Simulation summary

amorphous In-Ga-Zn oxide (In:Ga:Zn = 2:1:1), In atom (bonded to 6 O; 3.75 Å from the defect) at an O vacancy (charge +2; the missing O was bonded to 3 In and 1 Zn; nearest metals In at 2.2 Å, In at 2.4 Å, In at 2.4 Å, Zn at 2.9 Å and Ga at 3.5 Å) by r2SCAN (remark: such values missed their lab check, which had only other elements; a learned potential made the glass; includes a lasting rearrangement of the glass) => C_Q (e²qQ/h) of ¹¹⁵In 83 MHz, asymmetry parameter η of the electric field gradient tensor 0.45